Formula & System & Theory & Remark & Result \\
\hline
SiH2Cl2 adsorbed on Si(111), with one CH3 on each top Si atom & coverage 0.87 per nm², intact & r2SCAN+rVV10 & - & shortest nonbonded Cl···H distance between adsorbate Cl and surface H 3.09 Å; largest change in Si–Cl bond distance upon adsorption 0.002 Å; largest change in Si–H bond distance upon adsorption -0.001 Å \\
reaction [Ge(OH)$_{4}$] + C$_{2}$H$_{6}$O$_{2}$ ⇌ [Ge(C$_{2}$H$_{5}$O$_{2}$)(OH)$_{3}$] + H$_{2}$O in aqueous solution & ligand, in any protonation state: ethylene glycol & PBE0-D3(BJ)/SMD//B3LYP-D4 with no outer waters & not checked against measurements, and ωB97M-V/SMD's mean absolute error on binding constants is 8.1 log units & logarithm of the equilibrium constant (log_10 K) at 25 °C -2.3 \\
gas-phase reaction Ag(acac) → Ag + acac & acac: acetylacetonato & a collision-limit estimate on PBE0-D3(BJ) & not checked against measurements & maximum possible log10 k∞ at 200 °C, k∞ in s⁻¹ -7.1; maximum possible log10 k∞ at 300 °C, k∞ in s⁻¹ -2.9; maximum possible log10 k∞ at 400 °C, k∞ in s⁻¹ 0.1 \\
V_O centre in the near-interface region of the Al$_{2}$O$_{3}$/4H-SiC(0001) system & a-Al$_{2}$O$_{3}$/4H-SiC(000$\bar{1}$) C-face, interface 2, 3.1 Å into the a-Al$_{2}$O$_{3}$, site bonded to 3 Al & r2SCAN & one site in one model; a nearby site is lower; a lower state of another sort isn't counted; a lower structure may be missing; the same calculation in HSE06 missed its lab check & effective correlation energy U_eff at charge state +1 0.67 eV \\